Simulation summary

compound, symmetry, system, theory, remark, result
GeSi₃O₈, #5, -, LDA, -, harmonic average of the effective mass of holes over crystal directions 2.041 mₑ
WO₃, #113, +2.4% biaxial strain in the (001) plane, PBE, doubtful, harmonic average of the effective mass of holes over crystal directions 1.772 mₑ
Cu2ScAlO4, C2/m, -0.5% uniaxial strain along [010], PBE, doubtful, harmonic average of the effective mass of holes over crystal directions 1.226 mₑ
Hf₃SnO₈, #221, -, PBEsol, -, harmonic average of the effective mass of holes over crystal directions 0.912 mₑ
ScTaO₄, #115, at 7.5 GPa, PBE, -, harmonic average of the effective mass of holes over crystal directions 1.107 mₑ
Li₂ScYS₄, #12, on the lattice of Li2ScBiS4, PBEsol, -, harmonic average of the effective mass of holes over crystal directions 0.923 mₑ
PbZnNCl, #156, "+3% biaxial strain in the (0001) plane, other dimensions held", TASK, -, harmonic average of the effective mass of holes over crystal directions 1.694 mₑ
ferroelectric LiTaO₃, #161, "+1% uniaxial strain along [11-20], other dimensions held", PBEsol, doubtful, harmonic average of the effective mass of holes over crystal directions 2.198 mₑ
tetragonal ZrOS, #129, "+1.5% biaxial strain in the (001) plane, other dimensions held", LDA, -, harmonic average of the effective mass of holes over crystal directions 0.441 mₑ; strain energy per atom 8.216 meV per atom; avg. in-plane stress (+ = tension) 6.427 GPa
Sr₂TiPbO₆, #123, -, r2SCAN, doubtful, harmonic average of the effective mass of holes over crystal directions 0.533 mₑ
Na₂Be₂AsSb, #187, -, PBE+D3(BJ), -, harmonic average of the effective mass of holes over crystal directions 0.310 mₑ
lanarkite-type Pb₂MoO₅, -, +1% uniaxial strain along [010], PBE, -, "harmonic average of the effective mass of holes over crystal directions 2.561 mₑ; strain energy per atom 0.219 meV per atom; σ (uniaxial, tension positive) 0.477 GPa"
HfGeSi₂O₈, #6, -1.5% biaxial strain in the (010) plane, PBE, -, harmonic average of the effective mass of holes over crystal directions 1.569 mₑ
K₂WO₄, #12, at 6 GPa, PBEsol, doubtful, harmonic average of the effective mass of holes over crystal directions 3.873 mₑ
In₄SeS₃, #6, +1.2% shear strain between [001] and [010], PBE, doubtful: it relaxed to a cell whose proportions differ from the given one's by over 8%, harmonic average of the effective mass of holes over crystal directions 0.689 mₑ; strain energy per atom 0.178 meV per atom; τ 0.178 GPa
CsSnBrI₂ perovskite, #123, -, r2SCAN+rVV10, -, harmonic average of the effective mass of holes over crystal directions 0.046 mₑ